Pt (Fm-3m), As on Pt's site at the top of the slip by 1/6[11-2] on (111) / PBEsol on r2SCAN geometries (remark: not checked against measurements) / E_seg at the site nearest the fault plane, negative for binding: -0.136 eV